Computed values

formula, space group, case, method, remark, result
oxidation of the Si-Si bond in the silicon cluster model SiH2(SiH3)-SiH3 by aqueous H2O2/HF, -, "1 mol dm⁻³ preassociated etchant, 3 further water molecules treated explicitly, oxidation in one elementary step", DLPNO-CCSD(T)/CBS//B3LYP-D4 plus ωB97M-V/SMD solvation, this method missed its lab check, "effective activation Gibbs energy at 25 °C (maximum rise above the lowest preceding minimum, reactants included) 125.6 kJ mol⁻¹; common logarithm of the transition-state theory (TST) rate per bond per second with 1 molar pre-associated etchant at 25 °C -9.2"
2H-tungsten disulphide, -, "C substituting for S, 2H polytype, at the measured lattice, charge 0, C3v symmetry, local vibrational mode: the 2nd highest of 2", r2SCAN, -, mode frequency (harmonic) 646 cm-1; vibrational frequency in the harmonic approximation with the defect's C labelled as ¹³C rather than ¹²C 622 cm-1
cyclo[CH2CH2CH2CHCH] adsorbed on Ni/Si-terminated NiSi(111), -, -, optB88-vdW//rev-vdW-DF2, the same calculation in rev-vdW-DF2 missed its lab check on binding energies, "harmonic-oscillator adsorption free energy at 10 Pa, 200 °C -0.35 eV; harmonic-oscillator adsorption free energy at 10 Pa, 300 °C -0.06 eV; harmonic-oscillator adsorption free energy at 10 Pa, 400 °C 0.22 eV"
reaction Al(CH3CH(CH2)CH3)(Me-amd)* → Al(CH3CH(CH2)CH3)* + Me-amd* on Al-terminated RuAl(100), -, "Me-amd: N,N'-dimethylacetamidinate", harmonic transition-state theory on RPBE//rev-vdW-DF2, -, lg(k_fwd/s⁻¹) at 200 °C 8.5; lg(k_fwd/s⁻¹) at 300 °C 9.6; lg(k_fwd/s⁻¹) at 400 °C 10.3
dissociation of protonated C5H5N in water (C5H6N⁺ ⇌ C5H5N + H⁺), -, "ligand, in any protonation state: pyridine", ωB97M-V/C-PCM//B3LYP-D4 with no outer waters and a literature proton hydration energy, the same calculation in ωB97M-V/SMD missed its lab check, acid dissociation constant (pKa) at 25 °C 1.9
zinc blende aluminium arsenide, -, Cr interstitial, DD-RSH-CAM, a lower state may be missing; less sure for a partly filled d or f shell; a charge may not be stable; this method missed its lab check, E(2+/+) - E_VBM 0.18 eV; E_CBM - E(2+/+) 2.05 eV
InGaZnO4 quenched into the amorphous state at 270 K ps⁻¹, -, "Zn atom (bonded to 3 O at 1.84 to 1.97 Å), defect-free, melt-quenched sample 3", HSE06 on r²SCAN geometries, such values missed their lab check; a learned potential made the glass, electric quadrupole interaction constant C_Q(⁶⁷Zn) 48.1 MHz
gas-phase dissociative ionization e⁻ + CH2=CHCN → C2H3⁺ + CN + 2 e⁻, -, parent molecule: acrylonitrile, PBE0-D3(BJ)//ωB97X-D3(BJ), -, thermodynamic energy threshold E_thr at 0 K 14.50 eV
gas-phase ion-pair formation e⁻ + Zr(MeCp)Me(OMe) → ZrMe(OMe)⁺ + MeCp⁻ + e⁻, -, -, ωB97M-V//ωB97X-D3(BJ), not checked against measurements, thermodynamic energy threshold E_thr at 0 K 8.91 eV
"aqueous cleavage of the Si-C bond of Si(OH)3-CH=CH2 (a cluster model of a low-k film, as made or after a plasma) by OH⁻", -, "3 added explicit waters, c(etchant) = 1 mol/L, along the associative path", LC-ωPBE-D3(BJ)/SMD//B3LYP-D4, this method missed its lab check, "ΔG(separated reactants → reactant complex) at 25 °C -2.8 kJ mol⁻¹; G(TS1) − G(separated reactants) for Si–O formation at 25 °C 55.4 kJ mol⁻¹; G_rel of the intermediate (adduct, 25 °C, separated reactants as reference) 35.2 kJ mol⁻¹; free energy of the second transition state (Si–C bond breaking and hydrogen transfer) relative to the isolated reactants at 25 °C 116.8 kJ mol⁻¹; relative free energy of the product complex (PC) at 25 °C, with the sum of the isolated reactants set to zero -92.8 kJ mol⁻¹"
O vacancy in the near-interface region of amorphous SiO2 on a single MoS2 layer, -, "2-coordinated site (all Si) in amorphous SiO2, 2.7 Å away from interface 1", HSE06+D3(BJ), one site in one model, "net spin moment, q = +1 1 Bohr magnetons; d(Si–Si), shortest across the vacancy in the +1 charge state 4.87 angstrom; largest local magnetic moment by Hirshfeld analysis, on Si, charge state +1 0.74 Bohr magnetons"
methylated a-SiO2 (SiOCH model) with 2.8 Si-CH3 and 1.4 OH per nm², -, "reaction OH* + benzotriazole → C6H4N3* + H2O, 1.45 nm² supercell, gas pressure 10 Pa", transition-state theory on rev-vdW-DF2//r²SCAN+rVV10, this method missed its lab check on sticking probabilities; one patch of a glass that a learned potential made; the slab may have a lower form, "log10 of the net rate per site in s⁻¹ at 150 °C, ignoring competing reactions -8.2; log10 of the net rate per site in s⁻¹ at 250 °C, ignoring competing reactions -7.0; log10 of the net rate per site in s⁻¹ at 350 °C, ignoring competing reactions -6.2; log10 of the net rate per site in s⁻¹ at 450 °C, ignoring competing reactions -5.6"
beta-trisilicon tetranitride, P6_3/m, "B substituting for Si neighboring C substituting for N, charge 0, on the N site with 3 Si at 1.73 Å, atom: Si with 3 N at 1.72 to 1.74 Å and 1 C at 1.89 Å, 1.9 Å from the defect", HSE06 ΔSCF on r²SCAN geometries, such values missed their lab check; the frozen core may make Si's shifts 10 to 20% too large, Si 2p core-level binding energy shift from the defect-free crystal -0.31 eV
cubic boron monophosphide, -, "phosphorus vacancies, charge state +1, free-carrier scattering neglected, defect concentration 1 × 10²⁰ cm⁻³", PBEsol (partly with r²SCAN force constants) + T-matrix and Boltzmann transport, "the same calculation in r2SCAN missed its lab check on dopants that give free carriers; from a small supercell, whose images affect the defect strongly; a lower structure may have been missed; this charge state may not be the stable one", κ_lat at 300 K with boundary scattering (L = 20 nm) 22.8 W/(m K); κ_lat at 300 K with boundary scattering (L = 100 nm) 44.5 W/(m K); κ_lat at 300 K with boundary scattering (L = 1000 nm) 74.6 W/(m K)
free pair of neutral lithium and tellurium atoms, -, "lowest-energy electronic solution found, vs. two non-interacting atoms", scalar-relativistic Hartree-Fock, not checked against measurements, pair potential V(r) at r = 0.1 Å 10381.5 eV; pair potential V(r) at r = 0.125 Å 7173.2 eV; pair potential V(r) at r = 0.15 Å 5243.5 eV; pair potential V(r) at r = 0.2 Å 3126.6 eV; pair potential V(r) at r = 0.25 Å 1996.9 eV; pair potential V(r) at r = 0.3 Å 1325.5 eV
adjacent S vacancies in the same plane of free-standing monolayer 1T-PtS2, -, -, HSE06, not checked against measurements, "binding energy (neutral pair from neutral constituents, energy cost of separating the pair) -0.02 eV"
the Si-terminated fluorite NiSi2(111) / one sheet of graphene / Si-terminated fluorite NiSi2(111) junction, -, "listed from the bottom up, matched at 3:7:3 surface cells, strained by up to 0.7%, each crystal's close-packed rows turned from the last one's by 11° then 11°, the two leads aligned, taking the sheet's zigzag rows", LAK + Landauer transport, "the same calculation in r2SCAN missed its lab check on sharp joins of pure metals; an idealized interface; tunneling, so only an order of magnitude", area-specific resistance 298 fΩ m²; average reflection probability R 99.4 %; Landauer conductance per unit area 0.003333 ×10¹⁵ S/m²
gallium(III) nitride, P6_3mc, "Bi substituting for N at the I1 intrinsic stacking fault on (0001), charge state 0", HSE06 on r²SCAN geometries, not checked against measurements, "segregation energy at the site closest to the fault plane (negative = bound) -0.074 eV; ΔE_seg (most favorable site near the fault, negative = segregation favored) -0.098 eV"
gas-phase Cl⁻ elimination from MoO2Cl2(OH2)⁻ (a complex of weakly interacting fragments) to form MoO2Cl(OH2), -, -, ωB97M-V//ωB97X-D3(BJ), not checked against measurements, energy of dissociation at 0 K 2.66 eV
elementary step Si2H6* + * → SiH3SiH2* + H* on TaSi2(10-12) with Si termination, -, -, harmonic transition-state theory on rev-vdW-DF2, this method missed its lab check on barriers; an adsorbate has partly split; it probably has a faster way to split; the saddle is mainly another motion than the bond's breaking; further bonds break past the saddle, lg(k_fwd/s⁻¹) at 200 °C 12.3; lg(k_fwd/s⁻¹) at 300 °C 12.5; lg(k_fwd/s⁻¹) at 400 °C 12.7
Cl atom loss from gaseous AlHCl2 to form AlHCl, -, -, CCSD(T)//ωB97X-D3(BJ), not checked against measurements, dissociation energy at 0 K 5.06 eV
gas-phase dissociation Si(NEt2)2 → Si(NEt2) + NEt2, -, -, ωB97M-V//ωB97X-D3(BJ), not checked against measurements, dissociation energy at 0 K 3.53 eV
diffusion of the Cu vacancy along the (112)[1-10] symmetric tilt grain boundary in θ-CuAl2, -, -, RPBE, not checked against measurements, "E_m along [1-10] 1.21 eV; E_m along [11-1] 1.21 eV; migration barrier along the easiest direction, referenced to bulk 0.55 eV; migration barrier in the easiest direction minus the bulk's, plus the segregation energy -0.14 eV"
added hydrogen atom in amorphous Ta2N, -, "most favorable site in a single supercell, 1.98, 2.00 and 2.00 Å from nearby Ta atoms, zero-point energy not included", PBEsol on rescaled r²SCAN geometries, not checked against measurements; a learned potential made the glass, incorporation energy per atom at the most stable site (H2 gas reference) -0.80 eV